formula & symmetry & case & functional & remark & smallest-magnitude principal value of the ⁵³Cr hyperfine tensor [MHz] & intermediate-magnitude principal value of the ⁵³Cr hyperfine tensor [MHz] & ⁵³Cr hyperfine tensor eigenvalue with the largest absolute value [MHz] & core-polarization contribution to the ⁵³Cr isotropic hyperfine constant [MHz] \\
\hline
3C-SiC & #216 & Cr$_{\mathrm{Si}}$ defect, 3C polytype, charge 0, spin 1, about Td symmetry, nucleus: Cr with 4 C at 1.95 Å, part of the defect and with the most spin & HSE06 & transition-metal guests' couplings missed their lab check; the orbital term is left out, and may be large & 16.4 & 16.4 & 16.4 & 61.4 \\
wurtzite AlN & P63mc & Cr on Al's site, charge +1, spin 1, about C3v symmetry, nucleus: Cr with 4 N at 1.86 to 1.89 Å, part of the defect and with the most spin & HSE06 & transition-metal guests' couplings missed their lab check; the orbital term is left out, and may be large & 14.5 & 22.1 & 22.1 & 55.4 \\